DFT results

With r2SCAN-D4//ωB97X-D3(BJ), we obtain for the EI fragmentation GeF₂(OH)₂ + e⁻ → [OH]⁺ + GeF₂(OH) + 2e⁻ (gas phase) (remark: not checked against measurements) a thermodynamic energy threshold E_thr at 0 K of 17.22 eV.

With CCSD(T)//ωB97X-D3(BJ), we obtain for the gas-phase ion-pair formation e⁻ + SbMe2(NHMe) → SbMe(NHMe)⁺ + CH3⁻ + e⁻ (remark: not checked against measurements) a thermodynamic energy threshold E_thr at 0 K of 8.90 eV.

With PBE0-D3(BJ)//ωB97X-D3(BJ), we obtain for the gas-phase dissociative electron attachment e⁻ + Cu(OEt) → Cu + OEt⁻ (remark: not checked against measurements) a thermodynamic energy threshold E_thr at 0 K of 0.80 eV.

Calculations on the gas-phase dissociative electron attachment e⁻ + NHMe → CH3 + NH⁻ (parent molecule: methylaminyl radical) with PBE0-D3(BJ)//ωB97X-D3(BJ) (remark: not checked against measurements) yield a thermodynamic energy threshold E_thr at 0 K of 3.13 eV.

With ωB97M-V//ωB97X-D3(BJ), we obtain for the gas-phase dissociative ionization e⁻ + SiF2(SH) → SiF(SH)⁺ + F + 2 e⁻ (remark: not checked against measurements) a thermodynamic energy threshold E_thr at 0 K of 13.87 eV.

With CCSD(T)//ωB97X-D3(BJ), we obtain for the gas-phase dissociative ionization e⁻ + TaClBr → TaCl⁺ + Br + 2 e⁻ (remark: not checked against measurements; a ground state's spin is unsure) a thermodynamic energy threshold E_thr at 0 K of 11.88 eV.

Calculations on the polar dissociation of an isolated RuCl₂(NH₂) molecule to RuCl₂⁻ and NH₂⁺ by electron impact with CCSD(T)//ωB97X-D3(BJ) (remark: not checked against measurements) yield a thermodynamic energy threshold E_thr at 0 K of 10.67 eV.

Calculations on the gas-phase dissociative ionization e⁻ + BMe2(OiPr) → BMe2⁺ + OiPr + 2 e⁻ with ωB97M-V//ωB97X-D3(BJ) (remark: not checked against measurements) yield a thermodynamic energy threshold E_thr at 0 K of 11.80 eV.

With B2GP-PLYP-D3(BJ)//ωB97X-D3(BJ), we obtain for the gas-phase ion-pair formation e⁻ + SiCl2(NMe2)2 → SiCl2(NMe2)⁺ + NMe2⁻ + e⁻ (remark: not checked against measurements) a thermodynamic energy threshold E_thr at 0 K of 10.30 eV.

Calculations on the gas-phase dissociative ionization e⁻ + NbO(OMe)2 → Nb(OMe)2⁺ + O + 2 e⁻ with PBE0-D3(BJ)//ωB97X-D3(BJ) (remark: not checked against measurements) yield a thermodynamic energy threshold E_thr at 0 K of 13.73 eV.

With B2GP-PLYP-D3(BJ)//ωB97X-D3(BJ), we obtain for the gas-phase dissociative ionization e⁻ + TiCpCl → TiCp⁺ + Cl + 2 e⁻ (remark: not checked against measurements) a thermodynamic energy threshold E_thr at 0 K of 11.02 eV.

With ωB97M-V//ωB97X-D3(BJ), we obtain for the gas-phase dissociative electron attachment e⁻ + GeMeF3 → GeMeF2⁻ + F (remark: not checked against measurements) a thermodynamic energy threshold E_thr at 0 K of 2.95 eV.